r2SCAN predicts that In8TcAs7S32 (space group I-4) has a shear elastic modulus of 11 GPa and a Young's modulus of 26 GPa.
HSE06 predicts that CuInS5Zn3 (space group P1) has a V/N of 21 Å^3/atom.